Simulation summary

Mg3Al2N4 (C2/c), +2.4% uniaxial strain along [100]
functional: GGA-PBEsol
remark: doubtful
mh* (harmonic average over directions): 0.770 m_e

WReSSe3, 2D sheet, ε_biax = +1.5% in plane
functional: GGA-PBEsol
nearest-neighbor distance averaged over all atoms: 2.443 Å
thickness t measured between outermost atomic centres: 3.392 Å
minimum first-shell coordination distance d_min of Re: 2.358 Å
largest Re–ligand distance in the first coordination shell: 2.531 Å

La2NiSnO6 (P21/c), spins alternating (001) planes
functional: r2SCAN+rVV10
maximum site-projected spin moment: 1.646 μB
ΔE relative to the ferromagnetic (FM) start: -7.65 meV per Ni atom

SrBaZr2O6 (P4/mmm), +6.75% shear strain between [001] and [100]
functional: GGA-PBEsol
nearest-neighbor distance averaged over all atoms: 2.229 Å
minimum first-shell coordination distance d_min of Sr: 2.756 Å
largest Sr–ligand distance in the first coordination shell: 3.051 Å

WS2, 2D sheet
functional: PBE0@PBE
valence band maximum below the vacuum level: 6.30 eV

Si2GeSn (P-4m2)
functional: DFT-LDA
remark: doubtful: the gap is so narrow that the bands may be crossed or inverted
theoretical electronic band gap: 0.10 eV

Co2ZrSi2 (I4/mmm)
functional: GGA-PBEsol
N(E) within ~0.2 eV of EF: 0.513 states/eV per atom
direction-averaged Drude plasma frequency: 4.400 eV
in-plane Drude plasma frequency: 3.671 eV
Drude plasma frequency for light polarized along c: 5.578 eV
directionally averaged resistivity–mean free path product: 12.33 10⁻¹⁶ Ω m²
ρλ perpendicular to the c-axis: 16.36 10⁻¹⁶ Ω m²

PbSn (P4/mmm)
functional: GGA-PBEsol
formation energy per atom: 0.13 eV/atom